Simulation summary

At the DFT (r2SCAN) level, ThK6B48 (Pm-3m) shows a bulk elastic modulus of 146 GPa. At the DFT (r2SCAN) level, PdZn2O3 (P-4m2) shows a bulk elastic modulus of 159 GPa. At the r²SCAN+U level, V2CrFe2LiO8 (P43212) shows a bulk elastic modulus of 179 GPa. According to DFT (r2SCAN), Ba4Zr3TeO12 (Im-3m) has a bulk elastic modulus of 155 GPa.